Calculations on an N atom (bonded to 3 Si at 1.71 to 1.74 Å; 1.7 Å from the defect's centre; 0.4 Å into the amorphous Si3N4 from the interface) at a Si dangling bond (backed by three N) (charge +1; 2.0 Å into the amorphous Si3N4 from the interface) in a stack of SiO2 on Si3N4 (model 2) with DFT-HSE06 (remark: one small model of the interface) yield an IAO atomic charge of nitrogen in the electronic ground state of -1.12 e.